Simulation summary

## alpha-Ga2O3 (R-3c), W replacing Ga (W_Ga), charge +3
r2SCAN meta-GGA results
W–O distance to the 3 nearest O neighbors: 1.84 Å
W–O stretching force constant for the 3 nearest O neighbors: 21.4 eV/Å²
interatomic distance r between W and its 4th–6th closest O atoms: 2.02 Å
bond-stretching force constant k between W and its 4th through 6th closest O atoms: 6.2 eV/Å²